formula	symmetry	theory	remark	hole mass (harmonic mean over directions) [m_e]
RbCdTlCl6	P312	GGA-PBEsol	doubtful	5.189